Calculations on Si on B's site in ZnB2O4 (I-4) with r2SCAN, against HSE06's band edges yield a dopant donor ionisation energy from the conduction-band edge of 0.89 eV and a depth ΔE of the deepest defect level from the closer of E_c and E_v of 0.89 eV.